{"formula": "Y3CuPd3Ga4", "sg": "Imm2", "xc": "DFT-PBEsol", "atomic volume [Å3/atom]": 18.3}